Computed values

Calculations on Ga3AlPAs3 (Amm2) with PET-OMAD-S+D3(BJ) (machine-learned potential) yield a lowest optical-branch frequency at the BZ center (negative for an imaginary mode) of 50.60 1/cm.
Calculations on Nb3Ru4Al (I4/mmm) with HSE06 yield a lowest optical-branch frequency at the BZ center (negative for an imaginary mode) of 132.4 1/cm.
With PBEsol, we obtain for Ga3AlP4 (P3m1) a lowest optical-branch frequency at the BZ center (negative for an imaginary mode) of 62.93 1/cm, a directionally averaged lattice thermal conductivity κ_L at 300 K of 57.90 W/m-K, an in-plane (⊥ c) lattice thermal conductivity at 300 K of 64.07 W/m-K and a mean phonon thermal conductivity κ_ph at 300 K, excluding phonon-isotope scattering of 60.15 W/m-K.
Calculations on SbTaO4 (Cmc21) with r2SCAN yield a lowest optical-branch frequency at the BZ center (negative for an imaginary mode) of 58.29 1/cm, a relative permittivity ε_r (electronic contribution, averaged over directions) of 5.115 and a static refractive index n(0) averaged over directions of 2.262. Experiment gives SbTaO4 (stibiotantalite, Pna21) a refractive index of 2.39 (single crystal, at 589 nm, least principal value).
Calculations on IrSi2 (I4/mcm) with HSE06 yield a lowest optical-branch frequency at the BZ center (negative for an imaginary mode) of 91.48 1/cm.
Calculations on PdIn (Pm-3m) (+1% biaxial strain in the (111) plane) with PET-MAD-S 1.6 (machine-learned potential) yield a lowest optical-branch frequency at the BZ center (negative for an imaginary mode) of 122.6 1/cm.
With PET-MAD-S 1.6+D3(BJ) (machine-learned potential), we obtain for KGaGe (P63/mmc) a lowest optical-branch frequency at the BZ center (negative for an imaginary mode) of 45.23 1/cm.
With HSE06, we obtain for Ga2InNSb2 (Imm2) a lowest optical-branch frequency at the BZ center (negative for an imaginary mode) of 58.39 1/cm.